amorphous InGaZnO4, Zn atom (neighbours O at 1.93, 2.02, 2.02 and 2.03 Å; nearest metal In at 2.94 Å; 2.39 Å from the defect) at an O vacancy (charge +2; the missing O was bonded to 2 Ga and 1 Zn; nearest metals Ga at 2.3 Å, Zn at 2.4 Å, Ga at 2.4 Å, Ga at 3.1 Å and In at 3.5 Å) by HSE06 ΔSCF on r2SCAN geometries (remark: not checked against measurements; a learned potential made the glass; without the cell's charged background, about 0.2 eV higher per unit of positive charge) → core-level Zn 2p binding-energy shift (relative to its element's mean in the defect-free film) 0.49 eV